Q: What does r2SCAN+SOC give for Zn substituting for Al (Zn(Al)) (next to 4 Rh and 4 Ru) in tetragonal Ru₃RhAl₄ (P4/mmm, tetragonal) (1 in every 16 substituted)?
A: The substitutional energy is 1.6 eV.

Q: What does HSE06 give for hexagonal La₃RhAg₂In₃(101̄0) (P6̄2m, hexagonal) (19.5 Å thick film)?
A: The calculated VBM–CBM gap is 0.0 eV.

Task: estimate the r2SCAN+SOC result for Sb substituting for Si (Sb(Si)) in tetragonal TiTa₂Si₂ (P4/mbm, tetragonal) (1 in every 12 substituted).
Answer: density of states N(E) averaged over approximately E_F ± 0.4 eV 0.402 states/eV per atom

Q: What does PBEsol give for triclinic Gd₃CuO₆(110) (P1̄, triclinic) (11.8 Å thick film)?
A: The net magnetic moment μ is 2.1 μ_B/atom.

Q: What does r2SCAN+rVV10 give for a neutral missing W atom (v(W)) in hexagonal W₂TiMoTe₈ (P6̄m2, hexagonal) (36-atom supercell, referenced to the pure elements)?
A: The defect formation enthalpy ΔH_f is 3.2 eV.

Q: What does r2SCAN give for In substituting for Ca (In(Ca)) in tetragonal CaB₂C₂ (I4/mcm, tetragonal) (1 in every 8 substituted)?
A: The substitutional energy is 4.6 eV.

Task: estimate the r2SCAN+rVV10 result for trigonal Sn₃PtS₄Se₄ (P3m1, trigonal).
Answer: a-axis lattice constant 3.710 Å and lattice constant c 23.49 Å

Q: What does Stillinger-Weber (force field) give for orthorhombic Cd₃HgSe₂S₂ (Amm2, orthorhombic)?
A: The cell volume per atom is 26 Å^3/atom.

Task: estimate the PBEsol result for triclinic Cd₄ZnHgTe₆ (P1, triclinic).
Answer: directionally averaged hole effective mass (harmonic mean) 0.104 m_0 and ΔE_mix vs. Cc Cd₂HgTe₃ and Cc Cd₂ZnTe₃ 2.118 meV atom⁻¹

Q: What does BEEF-vdW give for the (100) surface of W2Mo8Cr (C2/m) (7.6 Å film)?
A: The work function is 4.4 eV.

Task: estimate the N12 result for Au substituting for Ni in Mn2Rh9Ni (P4/mmm) (1 in 4) (remark: doubtful: it includes the strain energy of another functional's geometry).
Answer: substitutional energy 0.6 eV

Q: What does PBEsol+U give for cubic TbB₆ (Pm3̄m, cubic) (remark: doubtful: the cells may be in different spin or electronic states, so their differences needn't come from the stated change)?
A: The density of states N(E) averaged over approximately E_F ± 0.4 eV is 0.621 states/eV per atom, the spin polarisation of the electronic states near the Fermi level is -83.14 % and the largest local magnetic moment (spin contribution) is 5.672 Bohr magnetons.

Task: estimate the r2SCAN result for a neutral missing O atom (v(O)) (next to 1 Ti and 1 Zr) in tetragonal Ba₂ZrTiO₆ (P4mm, tetragonal) (30-atom supercell, referenced to the pure elements).
Answer: defect formation enthalpy ΔH_f 6.6 eV

In the lab, ZnTiO3 (R-3) shows a band gap of 3.1 eV.
Task: estimate the r2SCAN50 result for ilmenite-type ZnTiO₃ (R3̄, rhombohedral).
Answer: calculated maximum gap around the Fermi energy 8.588 eV and calculated E_LUMO − E_HOMO 8.588 eV

Q: What does PBEsol give for Li substituting for Nb (Li(Nb)) (5-fold site) in gamma-Nb₄N₃ (I4/mmm, tetragonal) (1 in every 20 substituted)?
A: The density of states N(E) averaged over approximately E_F ± 0.4 eV is 0.417 states/eV per atom.

Task: estimate the PBEsol result for a neutral Cu-on-Ni antisite (Cu(Ni)) (next to 4 Co and 8 Ni) in tetragonal CoNi₆Cu (P4/mmm, tetragonal) (32-atom supercell, referenced to the pure elements).
Answer: defect formation enthalpy ΔH_f 0.3 eV